DFT results

Task: estimate the DFT (PBEsol) result for the band of the N-H stretch of hydrogen-bonded NH2 bonded to Si (the higher in wavenumber of 2 such; one mode per cell) at the reacting site after the step N-HfCl(NH2)2* + NH3 → N-Hf(NH2)3* + HCl (earlier: HfCl4 binds at N-H and loses Cl as HCl, then NH3 replaces the grafted group's Cl with NH2, releasing HCl (twice)) on β-Si₃N₄(0001) surface terminated with 6.0 NH₂ and 6.0 NH per nm² (1.5 nm² cell) (remark: not checked against measurements; the product may have lower forms; rough, from few k-points).
Answer: sum of the two in-plane components of the infrared intensity per cell 1100 km/mol

Task: estimate the PBEsol on HSE06 geometries result for Ca on Hf's site next to Ti on Hf's site in monoclinic HfO2 (P21/c) (charge -1, spin 1/2, about C1 symmetry, nucleus: Hf with 7 O at 2.02 to 2.28 Å, 2.15 Å from the atom with the most spin) (remark: this charge is never the stable one; the isotropic part lacks core polarization).
Answer: isotropic hyperfine coupling constant of ¹⁷⁷Hf -9.61 MHz and dipolar ¹⁷⁷Hf hyperfine coupling constant T (A∥ = a_iso + 2T) 1.00 MHz

Q: What does r2SCAN meta-GGA give for migration of the Sb interstitial in TiC (Fm-3m, cubic)?
A: The Bader charge on Sb at the saddle point is 1.34 e, the magnetic moment of Sb at the transition state is 0 μB, the V_rel (saddle point) is 30.1 Å³, the minimum Sb-C distance at the transition state is 1.98 angstrom and the minimum Sb-Ti distance at the transition state is 2.26 angstrom.

Q: What does r2SCAN+rVV10 give for the etch step (*CH2)SiF3 + HF(g) → *CH3 + SiF4(g) (HF breaking the last Si-C back bond) on hydroxylated α-cristobalite SiO₂(101) (4.9 OH/nm², single silanols) (1.63 nm² cell)?
A: The E_HOMO of the reacted slab (E_vac = 0, any gas product removed) is -7.98 eV, the vacuum-aligned lowest unoccupied level of the product slab, free of gaseous products is -1.35 eV and the change in outward dipole moment per cell after the reaction step and removal of any gaseous product, relative to the surface before the step is 0.24 e Å.

Task: estimate the HISS result for the B-C pair (B(Si)–Cᵢ) in diamond cubic Si (net spin 0 μB at charge +1 and 1 μB at charge 0).
Answer: mass-weighted lattice relaxation ΔQ between the +1 and 0 charge states 5.81 amu^½ Å and maximum atomic displacement between charge states +1 and 0 0.71 angstrom

Task: estimate the PBEsol on r2SCAN geometries result for dissolved Na in ZrB2 (P6/mmm) (rich limits set by the pure elements or spontaneous vacancies, ignoring other compounds) (remark: not checked against measurements; may not be converged with the cell's size; this route is in doubt).
Answer: activation energy for interstitial diffusion at equilibrium under Zr-rich conditions, referenced to the most stable site 7.70 eV and activation energy for interstitial diffusion at equilibrium under B-rich conditions, referenced to the most stable site 10.95 eV

Task: estimate the LDA on r2SCAN+rVV10 geometries result for an unsupported 6-cation-layer ZrO₂ (001) slab cleaved from the monoclinic P21/c phase (2×1 cell, bare, doped with 2 La for Zr and 1 O vacancy per 54 Å² cell, dopants in the second cation layer) (remark: the same calculation in r2SCAN+rVV10 missed its lab check; includes a lasting rearrangement of the host; the doped film is only metastable with the dopants in the middle).
Answer: segregation energy, E(La at site) − E(La at slab centre) -0.618 eV per La

Q: What does LAK on r2SCAN geometries give for an In atom (neighbours O at 2.16, 2.19, 2.21, 2.24 and 2.36 Å; H at 1.94 Å; nearest metal In at 2.96 Å; 1.94 Å from the defect) at interstitial H (charge -1; as H on metal; nearest metals In at 1.9 Å, In at 2.1 Å, In at 2.9 Å, In at 3.3 Å and In at 3.4 Å) in glassy In₂O₃ (remark: such values missed their lab check, which had only other elements; a learned potential made the glass; usually not the lowest form at this charge)?
A: The ¹¹⁵In quadrupolar coupling constant C_Q is 202 MHz and the asymmetry parameter η of the electric field gradient tensor is 0.72.